Simulation summary

Formula, System, Theory, Remark, Log10 of the uptake rate on H-terminated SiGe over that on HfO2 (150 °C), Log10 of the uptake rate on H-terminated SiGe over that on HfO2 (250 °C), Log10 of the uptake rate on H-terminated SiGe over that on HfO2 (350 °C)
"Si0.5Ge0.5(100)-(2×1), with one H on each dimer atom versus amorphous HfO2 with 6.7 OH per nm²", "initial uptake of tetrakis(dimethylamido)hafnium with no inhibitor, precursor at 10 Pa", transition-state theory on optB88-vdW//r2SCAN+rVV10 (no better than guessing on published processes), "r2SCAN+rVV10 missed its lab check on sticking probabilities; first steps on ideal surfaces, not a film's selectivity; one patch of a glass that a learned potential made; this approach missed its lab check on selectivity; uptake on H-terminated SiGe may be too low", -0.7, -1.8, -2.5